DFT results

Within HSE06, an AlGa2BAs4(11-20) slab (No. 160) (film thickness 9.6 Å) is found to have a surface energy per unit area of 0.5 J/m2.

a Bi3TeSe3(010) slab (No. 11) (film thickness 4.0 Å) was studied in r²SCAN, where its surface energy per unit area equals 0.2 J/m2.

a BiInPd2Ti2(110) slab (No. 122) (film thickness 4.4 Å) was studied in SevenNet-0+D3(BJ) (machine-learned potential), where its surface energy per unit area equals 1.3 J/m2.

Within WC, a MgK2GeS4(100) slab (No. 121) (film thickness 11.4 Å) (remark: doubtful: it includes the strain energy of another functional's geometry) is found to have a surface energy per unit area of 0.3 J/m2.

a Sr6GeN2(110) slab (No. 12) (film thickness 9.5 Å) was studied in PET-OMat-S (machine-learned potential), where its surface energy per unit area equals 0.2 J/m2.

The (010) surface of Na6CdGe2 (C2/m) (7.8 Å film) was studied in HSE06 (remark: doubtful: it includes the strain energy of another functional's geometry), where its surface energy per unit area equals 0.5 J/m2.

Within vdW-DF3-opt1, a PdMgCa(100) slab (No. 62) (film thickness 14.5 Å) (remark: doubtful: it includes the strain energy of another functional's geometry) is found to have a surface energy per unit area of 1.2 J/m2.

an ordered Sr0.8Ca0.2O(001) slab (No. 87) (film thickness 7.6 Å) was studied in r2SCAN+D3(BJ), where its surface energy per unit area equals 0.8 J/m2.

a SnIrNp(10-10) slab (No. 189) (film thickness 12.6 Å) was studied in SevenNet-0 (machine-learned potential), where its surface energy per unit area equals 0.9 J/m2.

Within GAM, the (100) surface of Hg3ZnSe4 (I-42m) (15.0 Å film) (remark: doubtful: it includes the strain energy of another functional's geometry) is found to have a surface energy per unit area of 0.3 J/m2.

The (001) surface of HfTa5Mo6 (Immm) (13.6 Å film) was studied in PET-MAD-S 1.6 (machine-learned potential), where its surface energy per unit area equals 2.9 J/m2.

Within HSE12, a Ga4Fe4Y3(001) slab (No. 217) (film thickness 7.3 Å) (remark: doubtful: it includes the strain energy of another functional's geometry) is found to have a surface energy per unit area of 1.4 J/m2.

a Cu2Au8Mn(110) slab (No. 12) (film thickness 7.7 Å) was studied in HSE06 (remark: doubtful: it includes the strain energy of another functional's geometry), where its surface energy per unit area equals 1.2 J/m2.

Within HSE06, the (010) surface of Ca2ScSbO6 (P21/c) (11.3 Å film) is found to have a surface energy per unit area of 1.4 J/m2.

an ordered BeHg0.5Zn0.5Te2(11-20) slab (No. 156) (film thickness 8.3 Å) was studied in HSE06, where its surface energy per unit area equals 0.1 J/m2.

Within r²SCAN, a MoV2Si(110) slab (No. 40) (film thickness 3.8 Å) is found to have a surface energy per unit area of 2.8 J/m2.

a Ga2CoTi(001) slab (No. 63) (film thickness 6.2 Å) was studied in LDA (remark: doubtful: it includes the strain energy of another functional's geometry), where its surface energy per unit area equals 2.3 J/m2.

Within r²SCAN, an ordered Rb0.2K0.8F(100) slab (No. 12) (film thickness 11.0 Å) is found to have a surface energy per unit area of 0.6 J/m2.

an Y4LaSe5(11-20) slab (No. 166) (film thickness 8.1 Å) was studied in PBEsol, where its surface energy per unit area equals 1.0 J/m2.

a ScLuO3(100) slab (No. 62) (film thickness 11.3 Å) was studied in SevenNet-0 (machine-learned potential), where its surface energy per unit area equals 1.2 J/m2.

a Cu4Pd5W(110) slab (No. 123) (film thickness 3.9 Å) was studied in r²SCAN, where its surface energy per unit area equals 1.9 J/m2.

an In3PSb2(11-20) slab (No. 164) (film thickness 6.0 Å) was studied in PET-MAD-S 1.6 (machine-learned potential), where its surface energy per unit area equals 0.6 J/m2.

a FeRu2Nb(110) slab (No. 123) (film thickness 11.0 Å) was studied in LDA (remark: doubtful: it includes the strain energy of another functional's geometry), where its surface energy per unit area equals 2.6 J/m2.

an Al2Rh2Ca(100) slab (No. 127) (film thickness 3.7 Å) was studied in PET-MAD-S 1.6 (machine-learned potential), where its surface energy per unit area equals 1.9 J/m2.